Computed values

Q: What does HSE06 ΔSCF on r²SCAN geometries give for an O atom (neighbours Zn at 1.91 Å (which has 4 O), Zn at 1.97 Å (4 O), In at 2.20 Å (4 O), In at 2.33 Å (4 O); 2.63 Å from the defect) at an O vacancy with one H 2.5 Å away (charge -1; as H on metal; the missing O was bonded to 3 In and 1 Zn; the metals nearest to the vacant site are In at 1.6 Å, In at 1.8 Å, Zn at 2.7 Å, In at 2.7 Å and In at 3.3 Å) in amorphous In-Ga-Zn oxide (In:Ga:Zn = 5:1:3) (remark: not checked against measurements; a learned potential made the glass; metals trap two of the electrons, and in HSE06 such forms are almost never as stable as charge +1; without the cell's charged background, about 0.2 eV higher per unit of positive charge)?
A: The core-electron binding energy shift ΔCEBE of O 1s from the O mean in the defect-free film is -0.60 eV.

Task: estimate the ωB97M-V//r²SCAN+rVV10 with a CCSD(T) cluster correction result for the reaction Si2H6(g) + H* → Si2H5* + H2(g) (exchange with a surface group; the molecule's Si atom gives one of its own H atoms to the leaving group, and takes the surface's) at a surface Ge atom on H-covered Ge(001)-2×1 (2.56 nm² cell) (remark: not checked against measurements).
Answer: activation energy from the adsorbed state 2.41 eV, E_TS relative to separated reactants 1.91 eV, reverse reaction barrier relative to the adsorbed product state 2.49 eV and overall reaction barrier, maximum energy rise from any state to a subsequent state, including product desorption 2.41 eV

Task: estimate the RPBE result for WC (P-6m2) (WC-type structure, under a constant hydrostatic pressure of 4 GPa, in tension along [2-1-10], other stresses relaxed, stress and strain counted from the hydrostatic state).
Answer: true stress at 30% tensile strain 58.9 GPa

Task: estimate the HSE06 on r²SCAN geometries result for a Zn atom (bonded to 2 O and 1 H; to 3 O without the defect; 1.45 Å from the defect) at an O vacancy holding one H (charge -1; as H on metal; the missing O was bonded to 1 Ga and 3 Zn; nearest metals Zn at 1.5 Å, Ga at 1.7 Å, Zn at 2.0 Å, Zn at 2.3 Å and Ga at 3.4 Å) in amorphous 1:3:6 indium-gallium-zinc oxide (remark: such values missed their lab check; a learned potential made the glass; metals trap two of the electrons, and in HSE06 such forms are almost never as stable as charge +1).
Answer: C_Q (e²qQ/h) of ⁶⁷Zn -11.6 MHz

Task: estimate the r²SCAN molecular dynamics result for one impact of a neutral 5 eV O atom on clean β-Si3N4 (0001) surface after reconstruction (normal impact, 0.1 Å off the highest Si site, straight-line path 0.10 Å from an Si 0.6 Å beneath the top and 1.66 Å from an N at the top, slab temperature 0 K, depth zero at the host's top atom, positive beneath and negative above it) (remark: one trajectory, not a mean).
Answer: instantaneous depth of the bombarding particle 54.3 fs into the trajectory -1.05 Å, instantaneous depth of the bombarding particle 71.3 fs into the trajectory -0.81 Å, instantaneous depth of the bombarding particle 102.8 fs into the trajectory -0.56 Å, instantaneous depth of the bombarding particle 124.3 fs into the trajectory -0.63 Å, instantaneous depth of the bombarding particle 186.3 fs into the trajectory -0.72 Å and instantaneous depth of the bombarding particle 228.4 fs into the trajectory -0.78 Å

Q: What does r²SCAN+rVV10 give for the etch step (*O)3Si(NH2) + HF(g) + HF(g) → (*O)2SiF(NH2) + *OH + HF(g) (HF breaking the Si-O back bond, with a second HF as the proton's relay) on α-cristobalite SiO2 (101) slab, NH2 coverage 4.9 nm⁻² (periodic slab with a lateral area of 1.63 nm²) (remark: the surface is metastable, as it has a lower form)?
A: The vacuum-aligned HOMO level of the starting slab is -5.93 eV, the lowest unoccupied level of the slab relative to the vacuum level before reaction is -0.50 eV, the vacuum-referenced energy of the slab's highest occupied state after reaction and desorption of any volatile product is -5.98 eV and the lowest unoccupied orbital energy ε_LUMO of the slab relative to E_vac (post-step, any volatile product removed) is -0.68 eV.

Task: estimate the r²SCAN result for a Zn atom (with a share of the trapped electrons; neighbours O at 1.97, 1.98 and 2.06 Å; nearest metal In at 2.60 Å; 1.74 Å from the defect) at an O vacancy (charge 0; the missing O was bonded to 1 In and 2 Zn; nearest metals In at 1.3 Å, Zn at 1.7 Å, Zn at 2.7 Å, Zn at 2.8 Å and Zn at 3.2 Å) in amorphous 5:1:6 indium-gallium-zinc oxide (remark: not checked against measurements; a learned potential made the glass; includes a lasting rearrangement of the glass; with the core hole its sign may differ).
Answer: initial-state Zn 1s core-level shift (CLS) from the mean Zn binding energy in the defect-free film 0.72 eV and Zn 1s binding energy shift in the initial-state approximation, relative to the same atom without the defect 0.95 eV

Q: What does r²SCAN on HSE06 geometries give for Ca at the Al position neighboring S at the N position in wurtzite aluminum nitride (charge +1, spin 1/2, about Cs symmetry, nucleus: N with 4 Al at 1.86 to 1.91 Å, 2.78 Å from the atom with the most spin, mean of 2 alike)?
A: The ¹⁴N nuclear quadrupole coupling constant is 0.06 MHz and the atomic spin population (Voronoi partitioning) is 0.064 electrons.

Q: What does r²SCAN on HSE06 geometries give for Au on Ga's site in wurtzite GaN (P63mc) (charge 0, spin 1, about Cs symmetry, nucleus: N with 3 Ga at 1.93 to 1.95 Å and 1 Au at 2.20 Å, 2.2 Å from the atom with the most spin, mean of 2 alike) (remark: the ground state is unsure; in a test radical the isotropic part was over 25% off the all-electron value)?
A: The isotropic hyperfine parameter A_iso of ¹⁴N is 22.7 MHz and the nitrogen-14 anisotropic hyperfine parameter (A∥ − a)/2 is 9.35 MHz.

Task: estimate the RPBE//rev-vdW-DF2 result for the reaction CCHCHCO* → CHCHC* + CO* on Pt(111) (remark: not checked against measurements).
Answer: reaction energy with each species adsorbed separately -0.19 eV

Task: estimate the binary-encounter-Bethe (BEB) theory on G0W0 levels//ωB97X-D3(BJ) result for gaseous NH2OH (name: hydroxylamine) (remark: not checked against measurements).
Answer: electron impact energy at maximum σ_ion 88 eV

Q: What does r²SCAN+rVV10 give for the reaction AlCl3(g) → AlCl2* + Cl* (dissociative adsorption; AlCl2 goes to the N atom and Cl to the In atom) at two bonded surface atoms (bare In and bare N) on clean (10-10) face of InN (1.61 nm² slab cell)?
A: The ΔZPE_ads before reaction is 0.04 eV and the ZPE correction to the reaction energy, separated reactants → product is 0.03 eV.

Q: What does r²SCAN on HSE06 geometries give for N at the O position neighboring a missing Al atom in theta-aluminum oxide (charge 0, spin 1, on the Al site with 4 O at a mean 1.77 Å and the O site with 3 Al at a mean 1.83 Å, about Cs symmetry, nucleus: O with 1 N at 1.27 Å and 2 Al at 1.94 to 1.95 Å, 1.27 Å from the atom with the most spin) (remark: in a test radical the isotropic part was over 25% off the all-electron value)?
A: The ¹⁷O isotropic hyperfine coupling constant is -38.9 MHz and the A_dip(¹⁷O) (A∥ = A_iso + 2A_dip) is 16.0 MHz.

Task: estimate the transition-state theory on r²SCAN+rVV10 result for a single Nb adatom on Mo(211) (remark: this method missed its lab check on barriers; the slab's magnetism may be an artefact).
Answer: single-path hopping rate in the most favourable direction at 25 °C 9100 s⁻¹, single-path hopping rate in the most favourable direction at 100 °C 460000 s⁻¹, single-path hopping rate in the most favourable direction at 250 °C 4e+07 s⁻¹ and single-path hopping rate in the most favourable direction at 400 °C 4.7e+08 s⁻¹

Q: What does TASK on r²SCAN geometries give for bulk GaP (F-43m) in which 3.12% of the gallium sites are occupied by silicon (impurity density 7.7×10²⁰ cm⁻³) (periodically doped with neutral impurities, r2SCAN cell parameters from before doping, excluding SOC) (remark: not checked against measurements)?
A: The conduction band energy at the L point with respect to the CBM in the pristine host is 0.232 eV, the doping-induced shift of the L valley relative to the conduction band edge is 0.073 eV, the undoped-host Γ-valley offset E_Γ − E_c is 0.797 eV and the change in Γ-valley energy upon doping, measured from the conduction band edge is 0.083 eV.

Task: estimate the PW6B95-D3(BJ)//ωB97X-D3(BJ) result for the reactant complex of the gas-phase oxidative addition Cu(hfac) + CH3OH → CuH(CH3O)(hfac) (singlet; hfac: hexafluoroacetylacetonate) (remark: not checked against measurements).
Answer: relative enthalpy at 298 K (vs. separated reactants) -86.0 kJ/mol

Q: What does r²SCAN give for an In atom (neighbours O at 2.06, 2.08, 2.12, 2.22, 2.41 and 2.44 Å; nearest metal Zn at 2.99 Å; 5.47 Å from the defect) at an O vacancy holding one H (charge 0; as H on metal; the missing O was bonded to 1 In, 1 Ga and 1 Zn; nearest metals Ga at 1.3 Å, Zn at 2.2 Å, In at 2.3 Å, In at 3.1 Å and Ga at 3.5 Å) in InGaZnO4 (amorphous, quench rate = 270 K/ps) (remark: not checked against measurements; a learned potential made the glass; it may ionize in a larger cell; this method's Ga and In couplings were 30 to 70% too small in two measured radicals; the isotropic part lacks core polarization; this form is never the stable one in HSE06)?
A: The a_iso(¹¹⁵In) is 77.9 MHz, the principal ¹¹⁵In hyperfine coupling constant of least magnitude is 77.3 MHz, the second-strongest principal hyperfine coupling to the indium-115 nucleus is 77.5 MHz and the principal hyperfine parameter A_ii of ¹¹⁵In (largest in magnitude) is 78.8 MHz.

Q: What does optB88-vdW//rev-vdW-DF2 give for the reaction Ni(CH2CHCH2)(Cp)* → Ni(CH2CCH2)(Cp)* + H* on Si-terminated NiSi2(111) precovered with 2.6 N(CH3)2 per nm² (1.15 nm² cell) (remark: the same calculation in rev-vdW-DF2 missed its lab check on clean surfaces' barriers; the clean surface's value is doubtful; it binds differently on the clean surface)?
A: The coverage-induced shift of the transition-state energy from its clean-surface value, both relative to the gas phase is 1.05 eV.

Q: What does HSE06 on r²SCAN geometries give for an O atom (bonded to 3 In and 1 Zn at 1.93 to 2.20 Å) in amorphous In-Zn mixed oxide with a molar In-to-Zn ratio of 2:1 (pristine structure from quench run 5) (remark: such values missed their lab check; a learned potential made the glass)?
A: The ¹⁷O quadrupolar coupling constant C_Q is 0.79 MHz.

Q: What does LDA on r²SCAN+rVV10 geometries give for an unsupported (100) nanosheet comprising 6 cationic layers of orthorhombic Pca21-Hf0.5Zr0.5O2 (polar axis c, Hf and Zr in alternate planes, 1×2 cell, bare, doped with 1 La for Hf and 1 F for O per 51 Å² cell, dopants in the middle layers) (remark: not checked against measurements)?
A: The La incorporation energy from hexagonal La2O3 and HF with monoclinic HfO2 and H2O formed is -0.517 eV per La.

Q: What does PBEsol on r²SCAN geometries give for Au diffusion by exchange with a vacancy in niobium disilicide (P6_222) (Nb-site substitutional–vacancy pair, vacancy also on the Nb site) (remark: the same calculation in r2SCAN missed its lab check; an upper bound)?
A: The activation energy of diffusion at a fixed vacancy concentration is 4.81 eV.

Q: What does HISS give for Al on Zr's site in HfZrO4 (Pc) (net spin 1 μB at charge 0 and 0 μB at charge -1) (remark: the same atoms are lower as another defect; the host also self-traps holes; such values missed their lab check)?
A: The vertical photoionization energy for hole emission from charge state 0 is 3.23 eV.

Task: estimate the optB86b-vdW on r²SCAN geometries result for Ga diffusion by exchange with a vacancy in niobium diboride (P6/mmm) (Nb-site substitutional–vacancy pair, vacancy also on the Nb site) (remark: the same calculation in r2SCAN missed its lab check).
Answer: activation energy of diffusion at a fixed vacancy concentration 4.18 eV

Task: estimate the PW6B95-D3(BJ)//ωB97X-D3(BJ) result for the homogeneous gas-phase protolytic reaction between HfCl2I2 and HI producing HfClI3 and HCl (remark: the same calculation in ωB97M-V missed its lab check on transition metals' reaction enthalpies).
Answer: ΔH_rxn at 298 K 13.4 kJ/mol